{"formula": "tetragonal Pd2CuAg5(1 1 4) surface", "sg": "I4mm, #107", "xc": "r2SCAN", "remark": "on the second side of (114), nearest to Pd", "r2SCAN activation energy for H2 dissociation from the gas phase [eV]": 0.00, "Ea(H2* dissociation, r2SCAN) [eV]": 0.30, "r2SCAN saddle-point energy for H2 dissociation [eV]": 0.00, "E_ads(dissociated H2, adjacent fragments, r2SCAN) [eV]": -0.32}